[GGA-PBE] HfWO4 [C2/m]: ΔE_f = -2.48 eV/atom
[GGA-PBEsol] La3Pd3As4 [I-43d]: mean density of states in a window of roughly ±0.4 eV centred on E_F = 0.773 states/eV per atom